* Zr4FeN2 (Cmcm), without spin polarization: SOGGA (remark: doubtful: it includes the strain energy of another functional's geometry) E − EFM (reference started ferromagnetic) 0.58 meV per Fe atom